rVV10 run on 1T-hafnium(IV) sulfide, at p = 4 GPa finished: volume = 20.9 Å³/atom
TM run on Mn6N (space group P-31m), +0.8% biaxial strain in the (0001) plane (remark: doubtful: the cell isn't fully relaxed) finished: volume = 9.9 Å³/atom
MS-B86bl run on InBN2 (space group P-4m2), at p = 1.5 GPa finished: volume = 10.0 Å³/atom
DFT-r2SCAN run on GaAl2N3 (space group Immm) finished: volume = 8.6 Å³/atom